Cu<sub>4</sub>RuNb in F-43m, No. 216 / r2SCAN / average volume per atom: 12.6 Å³ per atom
MgSc<sub>2</sub>GeC in P4/mmm, No. 123 / r2SCAN / ρλ along the worst axis: 85.7 ×10⁻¹⁶ Ω m²
ScMnZnS<sub>4</sub> in Imma, No. 74 / r2SCAN / magnetic moment on the manganese atom: 3.77 Bohr magnetons
CuHg2TeO6 in C2/m / r2SCAN+U / mean atoms-in-molecules (AIM) basin volume for Cu: 10.0 Å3 / mean atoms-in-molecules (AIM) basin volume for Hg: 17.4 Å3 / mean atoms-in-molecules (AIM) basin volume for Te: 8.6 Å3 / mean atoms-in-molecules (AIM) basin volume for O: 11.7 Å3